DFT results

SiAsBr (space group P21/m) was studied in r2SCAN, of the electrons alone, where its Δn equals 0.531 and its refractive index equals 2.486.
NaV₂ReO₉ (space group P4/n) was studied in r2SCAN meta-GGA, where its high-frequency dielectric constant ε∞ equals 3.64, its minimum optical vibrational frequency equals 37 1/cm, its wavenumber of the highest vibrational mode at the Brillouin zone center with TO–LO splitting equals 1111 1/cm, its maximum refractive index n over all polarization directions equals 2.00 and its max. principal BEC of V equals 7.71 e.
Cs₂Pd₅Se₆ (space group R3̄m) (element: Pd) was studied in r2SCAN meta-GGA, where its mean Pd 3d5/2 core-level shift due to screening equals 0.64 eV.
Cs₂PdI₂Br₄ (space group Imm2) was studied in r2SCAN+rVV10, where its net spin moment equals 0.0 μ_B/atom.
Within DFT (PBEsol), hexagonal rhenium diboride (space group P6₃/mmc) is found to have an electron-phonon-coupling-weighted log-average phonon energy of 34.9 meV and a λ × mean-squared phonon energy of 569 meV².
Ca₂BCF₃ (space group Pcca) was studied in r2SCAN+rVV10, where its density ρ equals 3.10 g/cm3, its decomposition energy (negative if stable) equals 7 meV per atom and its cohesive energy equals 5.92 eV atom⁻¹.
beta-niobium(V) oxynitride was studied in r2SCAN+D4, where its formation energy equals -2.1 eV atom⁻¹.
HgCd (space group P6/mmm) was studied in r2SCAN meta-GGA, where its density ρ equals 10.33 g/cm3, its decomposition energy (negative if stable) equals 33 meV per atom, its cohesive energy equals 0.74 eV atom⁻¹ and its DOS at the Fermi level equals 0.29 per eV per atom.
Within r2SCAN meta-GGA, TlAgHfTe₃ (space group P2₁/m) is found to have a net spin moment of 0.0 μ_B/atom.
Within HSE06 hybrid DFT, nitronium hexafluorobromate (space group P1) is found to have a theoretical Eg of 5.7 eV.
In₃Ta₃O₆(BO₃)₂ (space group P6̄2m) was studied in an independent-particle absorption spectrum (r2SCAN+rVV10, shifted to HSE06's gap), where its refractive-index anisotropy at 589 nm equals 0.041, its n at 589 nm equals 2.40 and its theoretical absorption onset relative to the band gap equals 0.79 eV.
Within r2SCAN+rVV10, Rb3NbTe4 (space group P-421c) is found to have a theoretical Eg of 1.4 eV.